We ran rev-vdW-DF2 on the elementary step CH<sub>2</sub>C(C)CH<sub>2</sub>* + * → CH<sub>2</sub>C(C)CH* + H* on Ru(10-11) (remark: not checked against measurements) and found that its Δ<sub>r</sub>E for separately adsorbed species is -0.15 eV.

When gaseous FeH(CO)2 (name: dicarbonylhydridoiron) is calculated with r2SCAN-D4//ωB97X-D3(BJ) (remark: a ground state's spin is unsure), the doublet-state electronic energy with respect to the quartet state is -0.20 eV.

We ran LAK on r2SCAN geometries on a Zn atom (bonded to 4 O; 2.40 Å from the defect) at interstitial H (charge -1; as a hydroxyl; nearest metals Zn at 2.4 Å, In at 2.4 Å, In at 2.8 Å, Zn at 3.0 Å and In at 3.0 Å) in amorphous indium zinc oxide with an atomic In:Zn ratio of 1:2 (remark: such values missed their lab check; a learned potential made the glass; it may ionize in a larger cell; metals trap two of the electrons, and in HSE06 such forms are almost never as stable as charge +1) and found that its ⁶⁷Zn C_Q is -18.6 MHz.

We ran r2SCAN on an O atom (bonded to 2 In and 1 Ga; 3.17 Å from the defect) at an O vacancy holding one H (charge +1; as H on metal; the missing O was bonded to 2 In and 2 Zn; nearest metals In at 1.9 Å, In at 2.4 Å, Zn at 2.8 Å, Zn at 2.8 Å and Zn at 3.0 Å) in amorphous phase of InGaZnO<sub>4</sub> (270 K/ps quench) (remark: such values missed their lab check; a learned potential made the glass) and found that its nuclear quadrupole coupling constant C_Q of ¹⁷O is 5.93 MHz and its electric field gradient asymmetry parameter is 0.38.

When the gas-phase dissociative electron attachment e⁻ + GaMe(SMe) → Ga(SMe) + CH3⁻ is calculated with B2GP-PLYP-D3(BJ)//ωB97X-D3(BJ) (remark: not checked against measurements), the E<sub>th</sub> (thermochemical, 0 K) is 1.21 eV.

When the gas-phase dissociative electron attachment e⁻ + HfCp(OMe)2 → HfCp(OMe)⁻ + OCH3 is calculated with r2SCAN-D4//ωB97X-D3(BJ) (remark: not checked against measurements), the E<sub>th</sub> (thermochemical, 0 K) is 4.70 eV.

We ran RPBE//rev-vdW-DF2 on the CH2CHC(O)CCHC + O → CHCHC(O)CCHC + OH reaction with all species adsorbed on Mo(110) and found that its ΔE‡ from the separately adsorbed reactants is 1.53 eV.

When an O vacancy near the interface of amorphous Al2O3 on amorphous InGaZnO4 (1.5 Å into the amorphous InGaZnO4 from interface 1, total charge +2, reaction: H in the O vacancy + H on a nearby anion → the vacancy + H2) is calculated with HSE06 (remark: one path at one site in one model; not checked against measurements), the forward barrier height is 1.39 eV.

When RuO4 adsorbed on amorphous SiO2 with 2.1 OSiMe3 and 2.1 OH per nm² (coverage 0.69 per nm², intact) is calculated with r2SCAN+rVV10 (remark: distant slab atoms move, so it may depend on the cell's size; one small patch, and a learned potential made the glass; the surface is metastable, as it has a lower form; at best metastable, as a reacted form is lower in r2SCAN+rVV10), the shortest adsorbate-surface Ru(ads)···O(surf) contact (non-bonded) is 3.30 Å and the largest change in Ru–O bond distance upon adsorption is 0.003 Å.

We ran r2SCAN on r2SCAN+rVV10 geometries on a Cl atom (bonded to Al, and to Si of the surface; one of 2 alike) of intact adsorbed AlCl3 on bare β-Si3N4(0001) (coverage 0.67 per nm²) (remark: the surface is metastable, as it has a lower form; at best metastable, as a reacted form is lower) and found that its ground-state Bader charge of Cl is -0.77 e, its final-state Bader charge of Cl, including the core-hole charge is -0.03 e, its core-hole-induced increase in the adsorbate's Bader electron count (overestimates CT) is 0.22 and its range of initial-state Cl 2p3/2 core-level shifts among like atoms (max − min) is 0.10 eV.

We ran rev-vdW-DF2 on the dissociation of adsorbed CH<sub>3</sub>CH<sub>2</sub>CH<sub>2</sub> into adsorbed CH<sub>3</sub>CHCH<sub>2</sub> and adsorbed H on the Ru/Si-terminated (110) surface of CsCl-type RuSi (remark: this method missed its lab check) and found that its transition-state energy relative to the adsorbed reactant is 0.73 eV.

When an oxygen-on-carbon substitution (O<sub>C</sub>) in 4H-SiC [P6<sub>3</sub>mc] (4H polytype, charge 0, Cs symmetry, atom: the defect's O, with 2 Si as neighbours) is calculated with RPBE at r2SCAN's lattice, the largest wavenumber from the one-atom partial Hessian (rest of the lattice frozen) is 729 cm-1.

We ran scalar-relativistic r2SCAN on a free pair of neutral hydrogen and cesium atoms (lowest state found, a positive value means Cs is the positive end of the dipole) and found that its dipole moment at a separation of 0.6 Å is 3.87 D, its dipole moment at a separation of 0.7 Å is 3.97 D, its dipole moment at a separation of 0.8 Å is 2.39 D, its dipole moment at a separation of 0.9 Å is 0.54 D, its dipole moment at a separation of 1 Å is 0.98 D and its dipole moment at a separation of 1.1 Å is 1.26 D.

When (Li, Si)-codoped w-AlN with Li on 2.08% and Si on 4.17% of cation sites (no applied stress, one SQS realization with cell contents Al<sub>45</sub>Si<sub>2</sub>LiN<sub>48</sub>) is calculated with LDA (remark: not checked against measurements), the lattice parameter a is 3.084 Å and the c lattice parameter is 4.936 Å.

When an In atom (neighbours O at 2.15, 2.21, 2.24, 2.34, 2.35 and 2.57 Å; H at 1.81 Å; nearest metal In at 2.89 Å; 1.81 Å from the defect) at interstitial H (charge -1; as H on metal; nearest metals In at 1.8 Å, In at 2.2 Å, In at 2.5 Å, In at 3.0 Å and In at 3.2 Å) in amorphous indium gallium oxide with an atomic In:Ga ratio of 2:1 is calculated with r2SCAN ΔSCF (remark: not checked against measurements; a learned potential made the glass; usually not the lowest form at this charge; includes a lasting rearrangement of the glass; without the cell's charged background, about 0.2 eV higher per unit of positive charge), the In 3d BE shift vs. mean In BE of the defect-free film is 0.16 eV.

We ran r2SCAN+rVV10 on one Ir atom on substrate-free monolayer 1H-WSe<sub>2</sub> with one vacant W site (remark: not checked against measurements; leaving the opening costs more) and found that its penetration barrier through the sheet from the most stable site is 4.52 eV.

We ran PBEsol on B1 YS (r²SCAN geometry) and found that its ballistic conductance per unit area across the (001) plane is 0.698 ×10¹⁵ S/m², its ballistic conductance per unit area across the (110) plane is 0.762 ×10¹⁵ S/m² and its ballistic conductance per unit area across the (111) plane is 0.785 ×10¹⁵ S/m².

When the gas-phase dissociative ionization e⁻ + AlH(iPr) → AlH⁺ + iPr + 2 e⁻ is calculated with B2GP-PLYP-D3(BJ)//ωB97X-D3(BJ) (remark: not checked against measurements), the E<sub>th</sub> (thermochemical, 0 K) is 9.63 eV.

We ran B3LYP-D4/C-PCM with no outer waters on [Sn(C<sub>3</sub>H<sub>2</sub>O<sub>4</sub>)(H<sub>2</sub>O)<sub>2</sub>] dissolved in water (distorted seesaw, singlet, ligand bound by 2 carboxyl O; ligand, in any protonation state: malonate) and found that its highest harmonic vibrational frequency is 3836 cm-1.

We ran r2SCAN on Cl at the coincidence interface of Ir(111) with N-terminated TiN(111) (one solute atom per 1.02 nm², matched at 16:13 surface cells, rotated by 13.9°, TiN strained by 0.8% and 0.8%) (remark: this method missed its lab check; an idealized interface, with no sites tried inside the TiN) and found that its Rice-Wang change in work of separation per solute atom, solute on the Ir fracture surface (negative if embrittling) is -2.51 eV and its change in work of separation per unit area (solute on the Ir fracture surface) is -0.39 J/m^2.

We ran r2SCAN+rVV10 on rescaled rev-vdW-DF2 geometries on As in place of one Si atom in the top plane of the Si-terminated NbSi2(10-12) surface (remark: the same calculation in rev-vdW-DF2 missed its lab check on pure metals) and found that its substitutional impurity formation energy (μ_As set by gaseous AsH<sub>3</sub> minus 3/2 H<sub>2</sub>, μ_Si by bulk solid Si) is -1.59 eV and its segregation energy relative to the equivalent site 4.1 Å below the surface (negative if this site is favored) is -1.18 eV.

We ran rev-vdW-DF2//r2SCAN+rVV10 on the reaction AcOH → OAc* + H* (by O-H scission; AcOH = acetic acid) on amorphous HfO2 with 6.7 OH per nm² (1.19 nm² cell) (remark: not checked against measurements; one patch of a glass that a learned potential made; other bonds change too) and found that its ΔE<sub>r</sub> for forming the adsorbed products from the non-interacting reactants is -1.30 eV.

When the reaction CH<sub>3</sub>* + O* → CH<sub>2</sub>* + OH* on the Ir(111) surface is calculated with r2SCAN+rVV10//rev-vdW-DF2 (remark: not checked against measurements), the Δ<sub>r</sub>E for separately adsorbed species is 0.13 eV.

When HfO<sub>2</sub> (polar orthorhombic Pca2₁) doped with Mg on 6.25% of the cation sublattice and charge-balanced by vacancies on 3.12% of O sites ((111) thin film under +2% epitaxial strain, equal biaxial, one Hf<sub>30</sub>Mg<sub>2</sub>O<sub>62</sub> SQS supercell, single-domain, Cartesian 1 along the longest lattice vector of the polar cell, 3 along +P with fluorite as the zero of polarization) is calculated with PBEsol (remark: not checked against measurements), the elastic tensor component C<sub>11</sub> is 284 GPa, the elastic tensor component C<sub>22</sub> is 356 GPa, the elastic tensor component C<sub>33</sub> is 367 GPa, the elastic tensor component C<sub>23</sub> is 114 GPa, the elastic tensor component C<sub>13</sub> is 83 GPa and the elastic tensor component C<sub>12</sub> is 105 GPa.